Computed values

gas-phase reaction AlH2(NHMe) → AlH + MeNH2 by r2SCAN-D4//PBE0-D3(BJ) (remark: not checked against measurements; the program warned about an electronic state) -> activation enthalpy at 298 K (one step) 263.7 kJ/mol